bixbyite diindium trioxide, oxygen-site phosphorus (PO), charge +1, P relaxed off the site by DFT-PBEsol → minimum principal value of the onsite force-constant tensor Φii of the phosphorus atom 9.2 eV/Å², on-site force constant of P along the intermediate principal axis 19.1 eV/Å², largest eigenvalue of the on-site force-constant matrix of P 23.8 eV/Å²